crystal	system	theory	remark	reaction energy at infinite separation of the adsorbed species [eV]
C2H4* → CH2CH* + H* on Ru(0001) precovered with 9.8 CH/nm²	periodic surface cell of 1.02 square nanometres	r²SCAN+rVV10//rev-vdW-DF2	not checked against measurements	-0.27
SiBr(CH3)3* → Si(CH3)3* + Br* on Mo(110)	-	rev-vdW-DF2	not checked against measurements	-1.74